formula, space group, case, functional, remark, result
monoclinic TiTe3, P21/m, -, DFT (LDA), -, density of states within about 0.2 eV of the Fermi energy 0.388 states/eV per atom
rhombohedral Ti2GaC, R3m, -, LAK, doubtful: it includes the strain energy of another functional's geometry, E_form -0.77 eV/atom
orthorhombic BaO3, Aea2, -, hybrid DFT (HSE06), -, theoretical smallest direct gap 4.300 eV; reciprocal of the direction-averaged inverse hole effective mass 2.348 m₀; Voigt–Reuss–Hill shear modulus 15.72 GPa; Young's modulus (Voigt–Reuss–Hill average) 42.62 GPa; isotropic Poisson ratio (VRH) 0.356; polycrystalline longitudinal sound velocity 3.938 km/s
rhombohedral ZnMg3S3Se, R3m, +1% isotropic strain within the (11-20) plane, DFT (r2SCAN), -, static relative permittivity 7.2